Computed values

With Boltzmann equation in PET-MAD, on a structure that the potential relaxed and DFT didn't, with Pt's mass set to 106.4, we obtain for O7 Pt2 Y2 (space group Fd-3m) (temperature: 300, grain: 50, mass of: Pt, mass: 106.4) a mean LTC at 300 K and 50 nm grain size from BTE calculations with a machine-learned force field after changing the mass of one element of 6.18 W/m·K.
With Boltzmann equation in PET-MAD, on a structure that the potential relaxed and DFT didn't, with Ge's mass set to 28.1, we obtain for HgGa2GeAs4 (space group I-42m) (temperature: 300, grain: 50, mass of: Ge, mass: 28.1) a mean LTC at 300 K and 50 nm grain size from BTE calculations with a machine-learned force field after changing the mass of one element of 3.06 W/m·K.